| crystal | space group | system | functional | remark | orbital contribution to the transverse MR ratio (3-axis avg., B·λ = 100 T·nm) [%] | orbital contribution to the transverse MR ratio (3-axis avg., B·λ = 1000 T·nm) [%] | orbital contribution to the longitudinal magnetoresistance at Bλ = 100 T nm, averaged over x, y and z [%] | orbital contribution to the longitudinal magnetoresistance at Bλ = 1000 T nm, averaged over x, y and z [%] |
|---|---|---|---|---|---|---|---|---|
| B₂Ir₃Lu | #191 | geometry optimized at the r²SCAN level | PBEsol + Boltzmann transport with a constant mean free path | not checked against measurements | 2.0 | 47 | 0.90 | 14 |